[DFT (r2SCAN)] PtIn6Ga2O8 (Fm-3m): calculated E_g = 0.99 eV
[r2SCAN+U] Sr16Ni15PdO48 (Cm), (20-1) facet, spin-restricted: surface energy per unit area = 0.76 J/m2
[r2SCAN+D3] Bi2OSe2 (P4/nmm): E_exf = 35.6 meV/Å^2
[DFT (r2SCAN)] ScZr2Ga2 (P4/mbm), (111) surface: work function = 3.97 eV
[DFT-PBEsol] Nb6PtCu (Pm-3): modulus of elasticity in shear = 85 GPa, Young's modulus E = 225 GPa
[DFT (r2SCAN)] Ni5Si3 (P63/mcm): modulus of elasticity in shear = 66 GPa, Young's modulus E = 176 GPa; vs expt.: Ni5Si3 (phase not stated): Young's modulus 176.58 GPa
[DFT (r2SCAN)] magnesium dihydride (Pbca): calculated E_g (direct) = 2.58 eV
[r2SCAN+U] TlCa8Cr7F40 (P-1): modulus of elasticity in shear = 32 GPa, Young's modulus E = 79 GPa
[DFT (LDA)] Ba4BiS2 (Cmcm): bulk modulus B_0 = 34 GPa
[r2SCAN+rVV10] MgBe2Te3 (Cmc21): density ρ = 4.58 g/cm³, signed distance to the hull of all other phases (positive above) = 34 meV per atom, energy of cohesion = 3.47 eV atom⁻¹
[r2SCAN+rVV10] Pb4SnS5 (R-3m): atomic volume = 25.8 Å3/atom
[r2SCAN+rVV10] Li2BaSnTe4 (I-42m): atomic volume = 33.2 Å3/atom
[r2SCAN+rVV10] GeNbSe6 (C2/m): ΔH_f = -0.40 eV atom⁻¹
[hybrid DFT (HSE06)] LuAlO3 (P63cm): calculated E_g = 5.63 eV
[DFT (r2SCAN)] luzonite-type Ga3AlAs4: atomic volume = 22.8 Å3/atom
[DFT (r2SCAN)] Li2Se2 (P-1): density ρ = 3.38 g/cm³, signed distance to the hull of all other phases (positive above) = 50 meV per atom
[the study of adsorption in HSE06 (starting from r2SCAN's structures)] Ti5TaC3 (C2/m), (010) facet: HSE06 ΔE_ads(H) = -1.27 eV, HSE06 ΔE_ads(N) = -2.62 eV, ΔΔE_ads(H − N) from HSE06 hybrid DFT = 1.34 eV
[hybrid DFT (HSE06)] KDyO2 (R-3m) (remark: 4f levels left out): calculated E_g (direct) = 5.72 eV
[DFT (r2SCAN)] Ga2SbAs (I-42d): calculated E_g (direct) = 0.61 eV; vs expt.: GaAs0.5Sb0.5 (alloy, F-43m): band gap 0.81 eV
[hybrid DFT (HSE06)] Lu2PdO4 (Cmce): calculated E_g (direct) = 2.11 eV
[r2SCAN+rVV10] Hg8Zn3ReTe12 (P1), (010) facet: surface energy per unit area = 0.32 J/m2
[DFT (r2SCAN)] BaInBi (Pnma), (101) facet (remark: on (101), O next to Ba, H to In): r2SCAN dissociative adsorption energy of H2O (adjacent fragments) = -1.37 eV
[r2SCAN+rVV10] alpha-trigermanium tetranitride, (10-10) facet (remark: may be polar): surface energy per unit area = 2.26 J/m2
[DFT (r2SCAN)] Sc2RhIn (Fm-3m): net spin moment = 0.00 Bohr magnetons per atom
[r2SCANh] Ag4ScIr3(SO4)8 (P-1), no spin: atomic volume = 12.8 Å3/atom
[HSEsol] Tl8MgSn7P8S32 (P1): calculated SOC-corrected band gap = 2.12 eV, density ρ = 4.58 g/cm³, signed distance to the hull of all other phases (positive above) = 9 meV per atom
[DFT (r2SCAN)] NiGaSn (Cmce): bulk modulus B_0 = 110 GPa
[hybrid DFT (HSE06)] Y3GaO6 (Cmc21): net spin moment = 0.00 Bohr magnetons per atom
[r2SCAN+rVV10] Hf2MoIn (P4/mmm): ΔH_f = -0.28 eV atom⁻¹
[G₀W₀@r2SCAN] La3YO6 (R-3): calculated minimum direct gap minus fundamental gap from G0W0, excluding exciton binding = 0.03 eV
[DFT (r2SCAN)] TiNiZn2 (Fm-3m), (211) facet, spin-restricted: surface energy per unit area = 1.63 J/m2
[DFT (r2SCAN)] Zr2CuAs (P21/m), (100) surface: surface energy per unit area = 1.41 J/m2